First-principles data

Tl2NaLaF6 [I4/m]
functional: TASK
remark: doubtful
orientationally averaged effective hole mass (harmonic average): 1.776 m_e

K2NiF4-type Ca2SiO4, pressure: 8 GPa
functional: PBEsol
orientationally averaged effective hole mass (harmonic average): 1.041 m_e